Computed values

With HSE06-D3(BJ)//r2SCAN+rVV10 with a ωB97M-V cluster correction, we obtain for the reaction O-GaMe2* + N2O → O-GaMe(OMe)* + N2 (oxidant's insertion; following O-H* + GaMe3 → O-GaMe2* + CH4; the grafted Ga is bonded to one O and one OH of the surface) on α-cristobalite SiO2(101) with 4.9 single silanols per nm² (1.63 nm² cell) (remark: not checked against measurements) a pre-reaction adsorption energy (negative = energetically favorable) of -0.26 eV, a ΔE from infinitely separated reactants to infinitely separated products of -3.39 eV, an energy of the adsorbed products relative to the separated reactants, prior to desorption of -3.52 eV and a volatile by-product desorption energy of 0.13 eV.